Computed values

ThY2Cs3S6 in C2/m, no. 12; r2SCAN+rVV10; Cs 5p orbital occupancy per atom 5.9; centroid of the occupied Cs 5p PDOS (E_F = 0) -10.64 eV; Y 4d orbital occupancy per atom 1.8; Th 6d orbital occupancy per atom 2.4; Th 5f orbital occupancy per atom 0.6; centroid of the occupied Th 5f PDOS (E_F = 0) -3.75 eV
AgMnI4O12 in P-1, no. 2; DFT-HSE06; calculated band-gap energy 3.24 eV